First-principles data

(0001)-oriented 4H-SiC with all top-layer Si atoms capped 1:1 by H, F atom (bonded to Si of the surface; accepting an H bond from F) of reacted F2 (split into F (on Si) and HF (with H from the slab, with no bond to the surface)), θ = 1.02 nm⁻² by r2SCAN+rVV10 (remark: other products may be lower) → F(adsorbate)-Si(surface) bond distance 1.62 Å, H···acceptor distance of the hydrogen bond accepted from F 1.79 Å, z coordinate relative to the highest non-hydrogen atom of the slab without adsorbate 1.6 Å